Task: estimate the PBE+D4 result for a (11-20)-oriented surface of greenockite (CdS) (slab thickness = 8.4 Å) (remark: doubtful: it includes the strain energy of another functional's geometry).
Answer: specific surface energy 0.5 J m⁻²

Q: What does r2SCAN+D3(BJ)-ATM give for a (11-20)-oriented surface of ordered GaP0.5Sb0.5 (R3m, #160) (slab thickness = 8.3 Å)?
A: The specific surface energy is 0.7 J m⁻².